P₄Te₃ in R-3m, No. 166; SevenNet-l3i5 (machine-learned potential) (remark: doubtful: it relaxed to a cell whose proportions differ from the given one's by over 8%; without LO-TO splitting); top optical phonon: 292 cm⁻¹
ZrPtSe₃Te in Pm, No. 6, uniaxially strained by -1.5% along [001]; HSE (remark: doubtful); computed band gap: 0.31 eV
BAl6As6Sb in R3m; MACE-MPA-0 (machine-learned potential); shear modulus (Hill average): 30.04 GPa; Young's modulus (Hill average): 79.76 GPa; elastic constant C11: 121.1 GPa; elastic constant C12: 57.06 GPa; elastic constant C13: 49.89 GPa; elastic constant C33: 139.0 GPa
RuCaO₄ in I4₁/amd, No. 141, ε_biax = -3% in the (001) plane, all other strains zero; GGA-PBEsol; net moment: 0.00 μB per atom
Ti4AlC2S in P-6m2; WC; density of states within about 0.2 eV of the Fermi level: 0.294 states/eV per atom
InGa3AsSb3 in Amm2, on the lattice of InAl3AsSb3; PBEsol+D3(BJ); computed band gap: 0.00 eV
Sn₂GeSe₆ in P-3m1, No. 164; r²SCAN+rVV10; volume: 25.2 Å³ per atom
Ga₅AlCu₂La₂ in Amm2, No. 38, uniaxially strained by -1.2% along [001]; HSE; density of states within about 0.2 eV of the Fermi level: 0.296 states/eV per atom; energy relative to the unstrained cell: 0.788 meV/atom; uniaxial stress, positive in tension: -1.114 GPa